Simulation summary

compound  system  method  remark  result
gas-phase reaction between SiCl(CH3)3 and GeH2 yielding the insertion product CH3GeH2SiCl(CH3)CH3  -  CCSD(T)//ωB97X-D3(BJ)  -  298 K reaction enthalpy -154.1 kJ mol⁻¹
gas-phase proton-transfer reaction Hf(CH3O)Cl3 + CH3OH → Hf(CH3O)2Cl2 + HCl  -  PBE0-D3(BJ)//ωB97X-D3(BJ)  the same calculation in ωB97M-V missed its lab check on transition metals' reaction enthalpies  298 K reaction enthalpy 14.0 kJ mol⁻¹
bimolecular gas-phase addition step GeH4 + MoO2Cl2 → Mo(GeH3O)(OH)Cl2  -  PW6B95-D3(BJ)//ωB97X-D3(BJ)  not checked against measurements  298 K reaction enthalpy -20.3 kJ mol⁻¹
gas-phase proton-transfer reaction In(CH3)3 + PH3 → In(CH3)2(PH2) + CH4  -  PBE0-D3(BJ)//ωB97X-D3(BJ)  -  298 K reaction enthalpy -84.0 kJ mol⁻¹
metathesis reaction NbCl5 + GeH4 → NbHCl4 + GeH3Cl in the gas phase  -  ωB97M-V//ωB97X-D3(BJ)  not checked against measurements  298 K reaction enthalpy 28.1 kJ mol⁻¹; reaction Gibbs free energy (T = 100 °C, p = 1 bar) 17.2 kJ mol⁻¹; reaction Gibbs free energy (T = 200 °C, p = 1 bar) 14.0 kJ mol⁻¹; reaction Gibbs free energy (T = 300 °C, p = 1 bar) 10.8 kJ mol⁻¹; reaction Gibbs free energy (T = 400 °C, p = 1 bar) 7.6 kJ mol⁻¹
gas-phase abstraction Ni(EtCp)2 + F → Ni(cyclo[C(CHCH3)CHCHCHCH])(EtCp) + HF  -  r2SCAN-D4//ωB97X-D3(BJ)  the same calculation in ωB97M-V missed its lab check on transition metals' reaction enthalpies  298 K reaction enthalpy -238.0 kJ mol⁻¹
metathesis reaction Rh(CH2CHCH2)(CO)2 + SiCl(CH3)3 → RhCl(CO)2 + Si(CH2CHCH2)(CH3)3 in the gas phase  -  PW6B95-D3(BJ)//ωB97X-D3(BJ)  not checked against measurements  298 K reaction enthalpy 138.2 kJ mol⁻¹
gas-phase abstraction Ir(MeCp)(chd) + F → Ir(cyclo[C(CH2)CHCHCHCH])(chd) + HF  chd: 1,3-cyclohexadiene  PBE0-D3(BJ)//ωB97X-D3(BJ)  the same calculation in ωB97M-V missed its lab check on transition metals' reaction enthalpies  298 K reaction enthalpy -177.2 kJ mol⁻¹
gas-phase insertion Pt(MeCp)(CH3)3 + GeH2 → Pt(GeH2CH3)(MeCp)(CH3)2  -  PBE0-D3(BJ)//ωB97X-D3(BJ)  the same calculation in ωB97M-V missed its lab check on transition metals' reaction enthalpies  298 K reaction enthalpy -275.8 kJ mol⁻¹
gas-phase ligand exchange Ga(CH3)3 + Si(CH3)3(N(CH3)2) → Ga(N(CH3)2)(CH3)2 + Si(CH3)4  -  PW6B95-D3(BJ)//ωB97X-D3(BJ)  not checked against measurements  298 K reaction enthalpy -11.8 kJ mol⁻¹
gas-phase abstraction from the aluminum complex Al(N(CH3)2)3 by O, yielding Al(CH3NCH2)(N(CH3)2)2 and OH  -  ωB97M-V//ωB97X-D3(BJ)  -  298 K reaction enthalpy -52.9 kJ mol⁻¹; reaction Gibbs free energy (T = 100 °C, p = 1 bar) -69.9 kJ mol⁻¹; reaction Gibbs free energy (T = 200 °C, p = 1 bar) -74.8 kJ mol⁻¹; reaction Gibbs free energy (T = 300 °C, p = 1 bar) -79.9 kJ mol⁻¹; reaction Gibbs free energy (T = 400 °C, p = 1 bar) -85.1 kJ mol⁻¹
gas-phase oxidative addition IrCp + CH3OH → IrH(CH3O)Cp  -  PBE0-D3(BJ)//ωB97X-D3(BJ)  the same calculation in ωB97M-V missed its lab check on transition metals' reaction enthalpies; strong spin-orbit coupling is left out  298 K reaction enthalpy -271.5 kJ mol⁻¹
gas-phase abstraction Nb((CH3)3CN)(N(CH3)2)3 + CH3 → Nb((CH3)3CN)(CH3NCH2)(N(CH3)2)2 + CH4  -  PBE0-D3(BJ)//ωB97X-D3(BJ)  the same calculation in ωB97M-V missed its lab check on transition metals' reaction enthalpies  298 K reaction enthalpy -69.7 kJ mol⁻¹
gas-phase metathesis of Ta(CH3)3Cl2 with SiH3N(CH3)2 to form Ta(N(CH3)2)(CH3)3Cl and SiH3Cl  -  PBE0-D3(BJ)//ωB97X-D3(BJ)  not checked against measurements  298 K reaction enthalpy 20.8 kJ mol⁻¹
metathesis reaction AlHCl2 + BH3 → AlH2Cl + BH2Cl in the gas phase  -  PBE0-D3(BJ)//ωB97X-D3(BJ)  not checked against measurements  298 K reaction enthalpy 54.0 kJ mol⁻¹
metathesis reaction WO2Cl2 + BBr3 → WO2BrCl + BBr2Cl in the gas phase  -  ωB97M-V//ωB97X-D3(BJ)  not checked against measurements  298 K reaction enthalpy -13.5 kJ mol⁻¹; reaction Gibbs free energy (T = 100 °C, p = 1 bar) -18.7 kJ mol⁻¹; reaction Gibbs free energy (T = 200 °C, p = 1 bar) -20.1 kJ mol⁻¹; reaction Gibbs free energy (T = 300 °C, p = 1 bar) -21.5 kJ mol⁻¹; reaction Gibbs free energy (T = 400 °C, p = 1 bar) -22.8 kJ mol⁻¹
gas-phase ligand exchange NiCl2 + Si(CH3)3(N(CH3)2) → Ni(N(CH3)2)Cl + SiCl(CH3)3  -  PW6B95-D3(BJ)//ωB97X-D3(BJ)  not checked against measurements  298 K reaction enthalpy -4.1 kJ mol⁻¹
the gas-phase protolysis Ti(CH3)2Cp2 + N2H4 → Ti(NH2NH)(CH3)Cp2 + CH4  -  PBE0-D3(BJ)//ωB97X-D3(BJ)  the same calculation in ωB97M-V missed its lab check on transition metals' reaction enthalpies  298 K reaction enthalpy -106.0 kJ mol⁻¹
gas-phase abstraction Co(EtCp)2 + OH → Co(cyclo[C(CHCH3)CHCHCHCH])(EtCp) + H2O  -  PBE0-D3(BJ)//ωB97X-D3(BJ)  the same calculation in ωB97M-V missed its lab check on transition metals' reaction enthalpies  298 K reaction enthalpy -136.9 kJ mol⁻¹
vapor-phase oxidative addition (OA) step RuH2(PF3)3 + HI → RuH3I(PF3)3  -  ωB97M-V//ωB97X-D3(BJ)  this method missed its lab check on transition metals' reaction enthalpies; a species has a lower, rearranged form  298 K reaction enthalpy -95.3 kJ mol⁻¹; reaction Gibbs free energy (T = 100 °C, p = 1 bar) -31.5 kJ mol⁻¹; reaction Gibbs free energy (T = 200 °C, p = 1 bar) -13.8 kJ mol⁻¹; reaction Gibbs free energy (T = 300 °C, p = 1 bar) 4.0 kJ mol⁻¹; reaction Gibbs free energy (T = 400 °C, p = 1 bar) 21.7 kJ mol⁻¹
gas-phase ligand exchange Ga(CH3)3 + Al(N(CH3)2)3 → Ga(N(CH3)2)(CH3)2 + Al(N(CH3)2)2(CH3)  -  PW6B95-D3(BJ)//ωB97X-D3(BJ)  not checked against measurements  298 K reaction enthalpy 13.9 kJ mol⁻¹
the gas-phase protolysis YCp3 + HI → YCp2I + CpH  -  ωB97M-V//ωB97X-D3(BJ)  this method missed its lab check on transition metals' reaction enthalpies  298 K reaction enthalpy -45.3 kJ mol⁻¹; reaction Gibbs free energy (T = 100 °C, p = 1 bar) -67.7 kJ mol⁻¹; reaction Gibbs free energy (T = 200 °C, p = 1 bar) -73.0 kJ mol⁻¹; reaction Gibbs free energy (T = 300 °C, p = 1 bar) -77.9 kJ mol⁻¹; reaction Gibbs free energy (T = 400 °C, p = 1 bar) -82.7 kJ mol⁻¹
the gas-phase protolysis TiCl4 + CH3CH2OH → Ti(CH3CH2O)Cl3 + HCl  -  CCSD(T)//ωB97X-D3(BJ)  the same calculation in ωB97M-V missed its lab check on transition metals' reaction enthalpies  298 K reaction enthalpy -24.5 kJ mol⁻¹
gas-phase protolysis Ti(N(CH3)2)4 + CH3CH(CH3)OH → Ti(CH3CH(CH3)O)(N(CH3)2)3 + HN(CH3)2  -  PW6B95-D3(BJ)//ωB97X-D3(BJ)  the same calculation in ωB97M-V missed its lab check on transition metals' reaction enthalpies  298 K reaction enthalpy -66.6 kJ mol⁻¹